Ca4As2S (#122); DFT-r2SCAN; bulk modulus: 47 GPa
BaNdFe2O5 (#51); r2SCAN+U; bulk modulus: 136 GPa
BaCu2ZrS4 (#23); DFT-r2SCAN; bulk modulus: 34 GPa
La2RhAu3Zn4 (#115); DFT-r2SCAN; bulk modulus: 99 GPa